{"formula": "HgAl4", "sg": "R-3m", "xc": "DFT-r2SCAN", "theoretical density [g/cm3]": 5.75, "decomposition energy (negative if stable) [meV per atom]": 90, "cohesive energy (E_coh) [eV atom⁻¹]": 2.88, "Fermi-level density of states [per eV per atom]": 0.37}
{"formula": "LiCa7Cu8O16", "sg": "Cm", "case": "(100) slab", "xc": "DFT-r2SCAN", "surface energy [J/m^2]": 1.14}
{"formula": "NiPt3", "sg": "R-3m", "case": "(0001) slab, slab: large", "xc": "learned potential, on a structure that it relaxed and DFT didn't", "machine-learning force field (MLFF) adsorption energy ΔE_ads of H at a geometry relaxed only with the MLFF [eV]": -0.19, "machine-learning force field (MLFF) adsorption energy ΔE_ads of O at a geometry relaxed only with the MLFF [eV]": 2.15, "E_ads(H) − E_ads(O) from an MLIP (MLIP-relaxed structure, no DFT relaxation) [eV]": -2.34}
{"formula": "CsBe6Si9P15", "sg": "C2/m", "xc": "r2SCAN+rVV10", "volume [Å³/atom]": 18.2}
{"formula": "BeRe3N6", "sg": "Cmc21", "case": "(025) slab", "xc": "DFT-r2SCAN", "surface energy [J/m^2]": 1.47}
{"formula": "Pd4Pb", "sg": "R-3m", "xc": "DFT-r2SCAN", "G [GPa]": 37, "Young's modulus E [GPa]": 104}
{"formula": "WMo2C3", "sg": "P-62m", "xc": "r2SCAN with the RPA's correction", "RPA-corrected average energy of a set of vacancies [eV]": 4.24}
{"formula": "BaLa2ZnO5", "sg": "I4/mcm", "case": "face: (0 0 1)", "xc": "a learned potential, on slabs that it relaxed and DFT didn't", "Wulff-averaged surface energy from slabs optimized by a machine learning interatomic potential without DFT relaxation [J/m^2]": 1.20, "area fraction of the dominant facet family in the Wulff shape (MLIP-relaxed slabs, no DFT relaxation) [%]": 27, "equilibrium crystal shape (ECS) flatness (slabs relaxed by ML potential, not DFT)": 1.03, "Wulff shape elongation (MLIP-relaxed slabs, no DFT relaxation)": 1, "Wulff particle sphericity Ψ (surface slabs relaxed by a machine-learning force field, not DFT)": 0.96, "A({001})/A_total in the Wulff construction (slabs relaxed by MLIP only, not DFT) [%]": 0.00}
{"formula": "Ta10As3Se2", "sg": "Cmme", "xc": "r2SCAN+rVV10", "G [GPa]": 80, "Young's modulus E [GPa]": 188}
{"formula": "clinopyroxene NaMnGe2O6", "xc": "DFT-HSE06", "volume [Å³/atom]": 11.7}
{"formula": "Hf2Zr2N5H", "sg": "C2", "xc": "DFT-PBEsol", "ΔHf [eV atom⁻¹]": -1.61}
{"formula": "Ca2CuCl5", "sg": "P-1", "xc": "r2SCAN+rVV10", "ΔHf [eV atom⁻¹]": -2.22}
{"formula": "Mg3Fe8Ti(SO4)8F8", "sg": "P1", "xc": "r2SCAN+U", "remark": "the magnetic order is undecided", "magnetic moment per atom [μB/atom]": 0.03}
{"formula": "AgZnSiO2(BO3)", "sg": "P65", "xc": "DFT-r2SCAN", "magnetic moment per atom [μB/atom]": 0.00}
{"formula": "BeGa2O4", "sg": "Pnma", "xc": "DD-r2SCANH with spin-orbit coupling", "offset of the lowest direct gap above the band gap computed with DD-r²SCANH [eV]": 0.00}
{"formula": "Cd2Si2AsP3", "sg": "C2", "xc": "DFT-r2SCAN", "calculated direct gap Eg^dir [eV]": 1.53}